Calculated properties

When a nanosheet of monoclinic Ge₄Se₃Te in P2₁/m, No. 11 (1-layer) is calculated with r²SCAN+rVV10, the EA is 3.31 eV.